Calculated properties

near-interfacial H_i defect in an a-HfO$_{2}$/a-SiO$_{2}$ stack, 0.4 Å into the amorphous SiO2 from interface 2, bonded to 1 O at charge +1, bonded to 1 Si at charge -1 by HISS (remark: one site in one model; shallow levels aren't counted; its depth differs with its charge) => stable charge with the Fermi level at the VBM of amorphous HfO2 1 e, stable charge with the Fermi level at the CBM of amorphous HfO2 -1 e
near-interfacial H_i defect in an a-HfO$_{2}$/a-Al$_{2}$O$_{3}$ stack, 0.8 Å into the amorphous Al2O3 from interface 2, bonded to 1 O at charge +1, bonded to 2 Hf at charge -1 by TASK (remark: one site in one model; shallow levels aren't counted; its depth differs with its charge) => stable charge with the Fermi level at the VBM of amorphous HfO2 1 e, stable charge with the Fermi level at the CBM of amorphous HfO2 -1 e